| compound | space group | method | atomic volume [Å³/atom] |
|---|---|---|---|
| B₃Cr₃Ir | Cmcm | r2SCAN meta-GGA | 9.9 |
| Pb₂PtRb | Cmcm | r2SCAN meta-GGA | 30.5 |
| BiLa₄NTe | Cmcm | r²SCAN+rVV10 | 29.4 |
| Rb(UO₂)₂(C₂O₄)₂(OH)·2H₂O | P2₁/m | r²SCAN+U | 13.7 |
| S₃Se₃Zr₂ | Pm | r²SCAN+rVV10 | 22.9 |
| N₆YZr₅ | C2/m | r2SCAN meta-GGA | 12.4 |
| CH₅Br₃SZn | P1 | r²SCAN+rVV10 | 17.8 |
| GeLiPdY | F-43m | r2SCAN meta-GGA | 17.1 |